Simulation summary

Calculations on RbBS$_{3}$ (#14) with OFR2 yield a theoretical band gap of 2.46 eV.
Calculations on a Cu substitutional on Ca in Ca$_{3}$UO$_{6}$ (tricalcium uranate) (#148) (1 of 12 replaced) with HSE (remark: doubtful) yield a theoretical largest energy gap near the Fermi level of 3.472 eV.
Calculations on the (10$\bar{1}$0) facet of LiTl$_{2}$TiCl$_{6}$ (#148) (slab thickness = 8.0 Å) with LDA yield a D(E) averaged from about 0.2 eV below to about 0.2 eV above E$_{F}$ of 0.646 states/eV per atom, a spin polarization near E$_{F}$ of 99.99 % and a maximum atom-resolved spin moment of 0.888 Bohr magnetons.
Calculations on a F substitutional on S (next to 1 Mo and 2 W) in ordered W$_{0.5}$Mo$_{0.5}$SSe (#25) (1 of 8 replaced) with r2SCAN+rVV10 yield a total magnetic moment per cell of 1 Bohr magnetons and a maximum atom-resolved spin moment of 0.696 Bohr magnetons.
Calculations on a (111) slab of Ti$_{3}$Te (around 7 angstroms thick, outermost titanium swapped out for tin) with HSEsol+SOC yield a workfunction of 3.97 eV.
With GGA-PBEsol, we obtain for LaPtGa2 (Cmcm) a formation energy per atom of -0.92 eV atom⁻¹.
Calculations on a Te substitutional on Se (site 3 of 4) in 4H-niobium(IV) selenide (1 of 24 replaced) with r2SCAN-L (remark: doubtful: it includes the strain energy of another functional's geometry) yield a ΔE$_{sub}$ of 0.72 eV.
Calculations on the (010) facet of PbGe$_{2}$F$_{6}$ (#12) (slab thickness = 6.9 Å) with GGA-PBEsol (remark: doubtful: the cells may differ in a second way, such as a distortion that only some of them made, so their differences needn't come from the stated change) yield an electron affinity χ of 2.38 eV.
With HSE, we obtain for the (11$\bar{2}$0) facet of Ti$_{2}$PtCuAl$_{2}$ (#187) (slab thickness = 8.7 Å) (remark: doubtful: it includes the strain energy of another functional's geometry) a surface energy of 1.93 J m⁻².
With r2SCAN+D3(BJ), we obtain for a Bi substitutional on S (site 2 of 2) in Hf$_{2}$TaS$_{4}$Se$_{2}$ (#164) (1 of 16 replaced) a ΔE$_{sub}$ of 3.65 eV.
Calculations on S substituting for Br in Cs2MoBr6 (Fm-3m) (1 in 24) with r²SCAN yield a spin polarization near E$_{F}$ of 99.08 %, a total magnetic moment per cell of 7 Bohr magnetons and a maximum atom-resolved spin moment of 1.635 Bohr magnetons.
Calculations on a (110) slab of Sr$_{3}$MgIn$_{2}$ (around 9 angstroms thick, outermost indium swapped out for tin) with SOGGA yield a D(E) averaged from about 0.2 eV below to about 0.2 eV above E$_{F}$ of 0.629 states/eV per atom.